Q: What does r²SCAN molecular dynamics give for the recoil ejection of O from the surface of rearranged form of fluorinated wurtzite ZnO(10-10), with F (PKA: O with 3 O–Zn bonds to the surface, depth from topmost atom: 1.73 Å, E_PKA = 7.284 eV, direction: outward normal, cell: 1.34 nm², temperature: 0 K, one trajectory)?
A: The change in potential energy ΔU at t = 91 fs is 6.57 eV.

Task: estimate the rev-vdW-DF2 result for the band of the Co-C stretch of C bonded to Co, O and three Ru (one mode per cell) at the reacting site after the step CoCp(CO)2 → Co(C5H5)(CO)* + CO* on clean Ru(0001) surface (in-plane cell area of 1.0 nm²) (remark: not checked against measurements; the product may have lower forms).
Answer: IR intensity per cell with the field normal to the surface 9.8 km/mol

Q: What does DFT (r2SCAN) give for tetragonal (P42/nmc) ZrO2 with N on 1.56% of the anion sites and Cl on 1.56% of the anion sites (stress-free, Zr32O62NCl cell) (remark: the same calculation in r2SCAN+rVV10 missed its lab check; the tetragonal cell is distorted, and is tetragonal only on average; functionals disagree widely)?
A: The mean static dielectric constant at fixed strain is 49.5, the smallest principal value of εr^S (static) is 19.7, the second-largest principal static permittivity at constant strain is 56.0 and the highest principal static k value at fixed strain is 72.8.

Q: What does r²SCAN-D4//ωB97X-D3(BJ) give for the homogeneous gas-phase protolytic reaction between Ga(CH3)3 and CH3SH producing Ga(CH3S)(CH3)2 and CH4?
A: The H(products) − H(reactants) at 298 K is -115.9 kJ/mol.

Q: What does r²SCAN with semicore states give for a Ga atom (bonded to 4 O at 1.80 to 1.91 Å) (the lower in coupling of 2 such) in amorphous In-Ga-Zn oxide (In:Ga:Zn = 2:3:1) (defect-free, quenched sample 4) (remark: such values missed their lab check; a learned potential made the glass)?
A: The ⁷¹Ga quadrupolar coupling constant C_Q is -18.1 MHz.

Q: What does TASK give for a N3≡Si• dangling bond near the Si3N4/GaN(1-100) interface (d_int = 5.0 Å (in a-Si3N4, from interface #2)) (remark: one site in one model; the same calculation in HSE06 missed its lab check)?
A: The effective correlation energy U_eff at charge state 0 is 0.32 eV.

Task: estimate the HSE06 at r²SCAN's lattice result for a defect pair of carbon replacing arsenic and silicon replacing gallium (CAs–SiGa) in GaAs (C3v-symmetric defect, net charge 0).
Answer: C–Si bond length at the defect (64-site supercell, single k-point) 1.913 angstrom

Q: What does optB88-vdW//rev-vdW-DF2 give for the surface reaction Mo(NH3)(CO)6(ads) → Mo(NH3)(CO)5(ads) + CO(ads) on Mo/N-terminated β-Mo2N(001) (remark: this method puts whole depositions too far uphill)?
A: The ΔE of reaction with adsorbates at infinite separation is -2.57 eV.